Computed values

diffusion Monte Carlo on cohesion (with LDA's fixed nodes) gives AlBaSiH in P3m1, No. 156 a diffusion Monte Carlo cohesive energy of 3.59 eV atom⁻¹.
r2SCAN predicts that Hg₃Rb₂F₉ in Cmmm, No. 65 has a magnetization M of 0.00 μB per atom.
HSE06 predicts that Ba₂RaPo₃O₉ in P-3m1, No. 164 has a magnetization M of 0.00 μB per atom.
r2SCAN gives TlY₂Li in Fm-3m, No. 225 a modulus of rigidity of 30.6 GPa and a Young's modulus (Y) of 77 GPa.
HSE06 predicts that AuSi₂P₃ in Cc, No. 9 has a calculated energy band gap of 0.66 eV.
r2SCAN predicts that AlLaBaO₄ in I4mm, No. 107 has a cell volume per atom of 13.6 Å^3/atom.
PBE predicts that iron(II) pyroborate (Fe₂B₂O₅) in P-1, No. 2 has an E_form of -1.69 eV atom⁻¹.
HSE06 gives CaO2 in I4/mmm a calculated energy band gap of 5.04 eV.
r2SCAN gives NaFe4ScO8 in R3m an E_form of -2.00 eV atom⁻¹.
r²SCAN+U fit to orders, Monte Carlo predicts that Fe₂NaOF₅ in Imm2, No. 44 (transition: Néel) has a T_N from exchange constants fitted to spin-configuration energies of 442 K.
PBE predicts that BiSrF₅ in C2/c, No. 15 has an E_form of -3.05 eV atom⁻¹.
HSE06 gives SnSrBa in Pnma, No. 62 a calculated lowest direct bandgap of 0.47 eV, a volumetric mass density of 4.57 g/cm3 and a signed distance to the hull of all other phases (positive above) of -30 meV per atom.
PBEsol predicts that AlBe₄Cr in P6₃mc, No. 186 has a magnetization M of 0.00 μB per atom.
r²SCAN+rVV10 gives Bi₂Ca₇S₁₀ in R-3m, No. 166 a magnetization M of 0.00 μB per atom.
HSE06+D3 predicts that CsSnF3 in R3m has a calculated energy band gap of 4.21 eV.
HSE06 predicts that NaDyS2 in R-3m (remark: 4f levels left out) has a calculated lowest direct bandgap of 4.01 eV.